{"compound": "HgZnSeS", "space_group": "R3m", "method": "r2SCAN+rVV10", "mean on-site force constant Φ_ii of Hg [N/m]": 76, "mean on-site force constant Φ_ii of Zn [N/m]": 98, "mean on-site force constant Φ_ii of Se [N/m]": 127, "mean on-site force constant Φ_ii of S [N/m]": 131}
{"compound": "Ba₂Pt₃O₈", "space_group": "R-3m", "system": "at 600 kelvin", "method": "r2SCAN", "phonon frequency below which 50% of the heat is carried [cm^-1]": 58, "phonon frequency below which 90% of the heat is carried [cm^-1]": 204}
{"compound": "Ag₂InGaTe₄", "space_group": "I-4", "system": "at 300 kelvin", "method": "r2SCAN+rVV10", "size of cubic forces relative to harmonic forces in per cent for classical thermal motion": 23, "4ph percentage of the scattering rate of heat-carrying modes": 27, "percentage contribution of tunneling to thermal conductivity": 6}
{"compound": "Ba(OH)₂·H₂O", "space_group": "Pmc2₁", "method": "r2SCAN+rVV10 and r2SCAN", "frequency of the strongest Raman-active phonon [cm^-1]": 3719, "area percentage of the strongest Raman peak": 17, "Raman efficiency dS/dΩ of the most intense line [×10⁻⁹ per cm per sr]": 38, "summed Raman efficiency ΣS_i (all peaks) [×10⁻⁹ per cm per sr]": 220, "mean optical dielectric constant": 2.73}
{"compound": "NiFeS₄", "space_group": "P2₁/c", "method": "r2SCAN", "highest phonon frequency ω_max [cm^-1]": 472, "average phonon frequency ⟨ω⟩ [cm^-1]": 285, "T_D derived from the average phonon frequency [K]": 546, "maximum phonon gap width Δω_max [cm^-1]": 27, "vibrational zero-point energy [meV atom⁻¹]": 52.9, "c_V(298 K) [J g⁻¹ K⁻¹]": 0.523}
{"compound": "MoTe₂", "space_group": "P-6m2", "system": "hole carriers", "method": "r2SCAN+SOC", "remark": "The undoped crystal's own electrons and holes change the coefficient by 10 μV/K or more up to 10¹⁹ per cm³ at 900 K, and the second set's often at heavier doping and lower temperature too. Those values hang on the gap, and on giving electrons and holes the same relaxation time. r2SCAN usually makes a gap too narrow. HSE06 gives these bands a gap of 1.25 eV", "Seebeck coefficient (1e+18 cm⁻³ doping, 300 K) [uV/K]": 512, "Seebeck coefficient (1e+19 cm⁻³ doping, 300 K) [uV/K]": 316, "Seebeck coefficient (1e+20 cm⁻³ doping, 300 K) [uV/K]": 143, "Seebeck coefficient (1e+21 cm⁻³ doping, 300 K) [uV/K]": 48}
{"compound": "Ca₃Al₂P₄", "space_group": "Pnnm", "method": "r2SCAN", "high-frequency dielectric constant ε_∞": 7.59, "ε_0 − ε_∞": 6.54, "optical index n": 2.75, "birefringence Δn": 0.094, "sub-bandgap reflectance": 0.218, "α_el [Å³ per formula unit]": 32.9}
{"compound": "PbO₂", "space_group": "I4₁/amd", "system": "at 300 kelvin", "method": "r2SCAN", "lattice heat conductivity [W m-1 K-1]": 4.6, "κ_L (isotopically pure) [W m-1 K-1]": 4.6, "lattice thermal conductivity κ_L for 100 nm grains [W m-1 K-1]": 3.9, "phonon thermal diffusivity [mm²/s]": 2.2, "C_V/V [MJ/(m³ K)]": 2.12, "heat-capacity-weighted anharmonic phonon linewidth as a percentage of frequency": 3.6}
{"compound": "Cu₃SbSe₄", "space_group": "I-42m", "system": "CB electrons", "method": "r2SCAN+SOC", "remark": "The undoped crystal's own electrons and holes change the coefficient by 10 μV/K or more up to 10²¹ per cm³ at 300 K, up to 10²¹ at 600 K and up to 10²¹ at 900 K, and the second set's often at heavier doping and lower temperature too. Those values, of which some even have their sign reversed, hang on the overlap, and on giving electrons and holes the same relaxation time. r2SCAN can close a real gap. HSE06 gives these bands no gap", "Seebeck coefficient (1e+18 cm⁻³ doping, 600 K) [uV/K]": 36, "Seebeck coefficient (1e+19 cm⁻³ doping, 600 K) [uV/K]": 36, "Seebeck coefficient (1e+20 cm⁻³ doping, 600 K) [uV/K]": 34, "Seebeck coefficient (1e+21 cm⁻³ doping, 600 K) [uV/K]": 6}
{"compound": "Zn₂AlCr₃Se₈", "space_group": "R-3m", "system": "at 300 kelvin", "method": "r2SCAN", "phonon frequency below which 50% of the heat is carried [cm^-1]": 50, "phonon frequency below which 90% of the heat is carried [cm^-1]": 117}
{"compound": "CoSc₇Br₁₂", "space_group": "R-3", "method": "HSE06+SOC", "remark": "The electrons are so heavy that they may hop rather than move in bands, which the calculation assumes", "thermopower S (undoped, T = 300 K) [uV/K]": 510, "thermopower S (undoped, T = 600 K) [uV/K]": 316, "thermopower S (undoped, T = 900 K) [uV/K]": 238}
{"compound": "η-carbide Mo₄Ni₂C", "method": "r2SCAN", "λ": 0.60, "relative contribution of the three lowest phonon branches to λ [%]": 4, "T_c [K]": 3.6, "T_c^aniso [K]": 3.8, "superconducting transition temperature from the McMillan formula [K]": 3.9, "critical temperature T_c estimated with the Allen–Dynes equation [K]": 4.1}
{"compound": "Sr₃Ga₄O₉", "space_group": "P-1", "system": "CB electrons", "method": "r2SCAN+SOC", "Seebeck coefficient (1e+18 cm⁻³ doping, 600 K) [uV/K]": -461, "Seebeck coefficient (1e+19 cm⁻³ doping, 600 K) [uV/K]": -266, "Seebeck coefficient (1e+20 cm⁻³ doping, 600 K) [uV/K]": -102}
{"compound": "BaCd₂P₂", "space_group": "P-3m1", "system": "at 300 kelvin", "method": "r2SCAN+rVV10", "phonon frequency below which 50% of the heat is carried [cm^-1]": 56, "phonon frequency below which 90% of the heat is carried [cm^-1]": 99}
{"compound": "α-As₂Se₃", "method": "r2SCAN+rVV10", "pressure dependence ∂ν_i/∂P of the highest-frequency vibration [cm-1/GPa]": -0.8, "Gruneisen parameter of the highest phonon mode": -0.05, "lowest mode Grüneisen constant from 50 cm-1 upwards": -0.29, "volumetric elastic modulus [GPa]": 16, "expt.": "As2Se3 (amorphous): bulk modulus = 14.038 GPa (298 K, isothermal, ultrasonic interferometry)"}
{"compound": "Cu2MgSnTe4", "space_group": "I-42m", "system": "at 300 K", "method": "r2SCAN+rVV10", "phonon thermal conductivity in the a direction inside one 100 nm grain [W m-1 K-1]": 3.2, "κ_L along b in a single 100 nm grain [W m-1 K-1]": 3.2, "single-grain lattice thermal conductivity κ_l (c axis, 100 nm grain) [W m-1 K-1]": 2.2}
{"compound": "Ba3FeSbO7", "space_group": "I4mm", "method": "r2SCAN+U and HSE06", "wavenumber of the most intense infrared band [cm^-1]": 262, "maximum IR mode intensity [km/mol]": 3863, "total integrated IR intensity [km/mol]": 9969, "highest longitudinal-optic (LO) polar mode frequency [cm^-1]": 716}
{"compound": "Al₂CO", "space_group": "P-4m2", "method": "r2SCAN", "Al RMS displacement per axis at 0 K [Å]": 0.045, "C RMS displacement per axis at 0 K [Å]": 0.051, "O RMS displacement per axis at 0 K [Å]": 0.052}
{"compound": "Y3CuGeSe7", "space_group": "P63", "method": "HSE06+SOC", "carrier concentration n = p in the undoped material at 900 K [cm^-3]": 5e+14}
{"compound": "RbAs", "space_group": "P212121", "method": "r2SCAN+rVV10", "c_V(298 K) [J g⁻¹ K⁻¹]": 0.303}
{"compound": "Li₄PbSnO₆", "space_group": "C2", "method": "r2SCAN", "highest phonon frequency ω_max [cm^-1]": 636, "highest zone-center longitudinal optical phonon frequency [cm^-1]": 636, "average phonon frequency ⟨ω⟩ [cm^-1]": 320, "T_D derived from the average phonon frequency [K]": 615, "maximum phonon gap width Δω_max [cm^-1]": 0, "vibrational zero-point energy [meV atom⁻¹]": 59.6}
{"compound": "K₃Ta₃O₆(BO₃)₂", "space_group": "P-62m", "system": "at 300 kelvin", "method": "r2SCAN", "phonon thermal conductivity in the a direction inside one 100 nm grain [W m-1 K-1]": 1.2, "κ_L along b in a single 100 nm grain [W m-1 K-1]": 1.2, "single-grain lattice thermal conductivity κ_l (c axis, 100 nm grain) [W m-1 K-1]": 3.9}
{"compound": "Nd(HCO2)3", "space_group": "R3m", "method": "r2SCAN", "mean vibrational wavenumber of the Nd sublattice [cm^-1]": 139, "mean vibrational wavenumber of the H sublattice [cm^-1]": 1664, "mean vibrational wavenumber of the C sublattice [cm^-1]": 913, "mean vibrational wavenumber of the O sublattice [cm^-1]": 483}
{"compound": "Ba₃ThSe₇", "space_group": "Imm2", "system": "hole carriers", "method": "HSE06+SOC", "Seebeck coefficient (1e+18 cm⁻³ doping, 900 K) [uV/K]": 737, "Seebeck coefficient (1e+19 cm⁻³ doping, 900 K) [uV/K]": 539, "Seebeck coefficient (1e+20 cm⁻³ doping, 900 K) [uV/K]": 342, "Seebeck coefficient (1e+21 cm⁻³ doping, 900 K) [uV/K]": 154}